{"formula": "BeCN2", "sg": "I-42d", "case": "electrons", "xc": "HSE06+SOC", "Seebeck coefficient at 300 K (doping 1e+18 per cm³) [μV/K]": -542, "Seebeck coefficient at 300 K (doping 1e+19 per cm³) [μV/K]": -346, "Seebeck coefficient at 300 K (doping 1e+20 per cm³) [μV/K]": -163, "Seebeck coefficient at 300 K (doping 1e+21 per cm³) [μV/K]": -55}
{"formula": "K2ZnF4", "sg": "I4/mmm", "case": "holes", "xc": "r2SCAN+SOC", "Seebeck coefficient at 300 K (doping 1e+18 per cm³) [μV/K]": 593, "Seebeck coefficient at 300 K (doping 1e+19 per cm³) [μV/K]": 395, "Seebeck coefficient at 300 K (doping 1e+20 per cm³) [μV/K]": 197, "Seebeck coefficient at 300 K (doping 1e+21 per cm³) [μV/K]": 57}
{"formula": "natisite-type Li2TiSiO5", "case": "p-type conduction", "xc": "HSE06+SOC", "Seebeck coefficient at 300 K (doping 1e+18 per cm³) [μV/K]": 553, "Seebeck coefficient at 300 K (doping 1e+19 per cm³) [μV/K]": 356, "Seebeck coefficient at 300 K (doping 1e+20 per cm³) [μV/K]": 172, "Seebeck coefficient at 300 K (doping 1e+21 per cm³) [μV/K]": 50}
{"formula": "Cd2ZnTe2Se", "sg": "Cmc2_1, orthorhombic", "case": "p-type conduction", "xc": "r2SCAN+SOC", "Seebeck coefficient at 300 K (doping 1e+18 per cm³) [μV/K]": 413, "Seebeck coefficient at 300 K (doping 1e+19 per cm³) [μV/K]": 232, "Seebeck coefficient at 300 K (doping 1e+20 per cm³) [μV/K]": 114, "Seebeck coefficient at 300 K (doping 1e+21 per cm³) [μV/K]": 33}
{"formula": "Ga2GeS", "sg": "I-42d, tetragonal", "case": "p-type conduction", "xc": "r2SCAN+SOC", "remark": "The undoped crystal's own electrons and holes change the coefficient by 10 μV/K or more up to 10¹⁸ per cm³ at 900 K, and the second set's often at heavier doping and lower temperature too. Those values hang on the gap, and on giving electrons and holes the same relaxation time. r2SCAN usually makes a gap too narrow. HSE06 gives these bands a gap of 1.54 eV", "Seebeck coefficient at 300 K (doping 1e+18 per cm³) [μV/K]": 582, "Seebeck coefficient at 300 K (doping 1e+19 per cm³) [μV/K]": 389, "Seebeck coefficient at 300 K (doping 1e+20 per cm³) [μV/K]": 224, "Seebeck coefficient at 300 K (doping 1e+21 per cm³) [μV/K]": 90}
{"formula": "ZnCN2", "sg": "R-3m, rhombohedral", "case": "conduction-band electrons", "xc": "HSE06+SOC", "Seebeck coefficient at 300 K (doping 1e+18 per cm³) [μV/K]": -535, "Seebeck coefficient at 300 K (doping 1e+19 per cm³) [μV/K]": -339, "Seebeck coefficient at 300 K (doping 1e+20 per cm³) [μV/K]": -156, "Seebeck coefficient at 300 K (doping 1e+21 per cm³) [μV/K]": -42}
{"formula": "zinc-blende GaSb", "sg": "F-43m, cubic", "case": "conduction-band electrons", "xc": "HSE06+SOC", "Seebeck coefficient at 300 K (doping 1e+18 per cm³) [μV/K]": -188, "Seebeck coefficient at 300 K (doping 1e+19 per cm³) [μV/K]": -171, "Seebeck coefficient at 300 K (doping 1e+20 per cm³) [μV/K]": -78}
{"formula": "ordered Ga0.25Al0.75P", "sg": "P-43m, cubic", "case": "conduction-band electrons", "xc": "r2SCAN+SOC", "Seebeck coefficient at 300 K (doping 1e+18 per cm³) [μV/K]": -520, "Seebeck coefficient at 300 K (doping 1e+19 per cm³) [μV/K]": -323, "Seebeck coefficient at 300 K (doping 1e+20 per cm³) [μV/K]": -139, "Seebeck coefficient at 300 K (doping 1e+21 per cm³) [μV/K]": -38}